Computed values

- tetragonal LaRh2Si2N [I4/mmm, #139]: LDA density of electronic states g(E) within roughly 0.2 eV on either side of the Fermi level 0.372 states/eV per atom
- SrCaS2O8 [R-3]: GGA-PBEsol lowest optical-branch frequency at the BZ center (negative for an imaginary mode) 56.78 cm^-1, ε∞ (isotropic average) 2.800, orientationally averaged refractive index in the long-wavelength limit 1.673, extraordinary minus ordinary refractive index -0.021
- tetragonal MgAg2Sn intermetallic [P4/mmm, #123]: WC ΔEf -0.15 eV atom⁻¹
- orthorhombic Li3RhO4 (lithium rhodium oxide) [Cmmm, #65], +2% equibiaxial strain in (010), other strain components zero: r²SCAN magnetic moment per atom 0.00 μ_B/atom